With ωB97M-V//PBE0-D3(BJ), we obtain for the gas-phase reaction GeCl4(C2H4) → GeCl4 + C2H4 (remark: not checked against measurements; a ligand is only loosely held) a BDE at 298 K of 5.4 kJ mol⁻¹, a Gibbs free energy of reaction at 298 K and 1 bar of -25 kJ mol⁻¹, a Gibbs free energy of reaction at 500 K and 1 bar of -49 kJ mol⁻¹ and a Gibbs free energy of reaction at 700 K and 1 bar of -74 kJ mol⁻¹.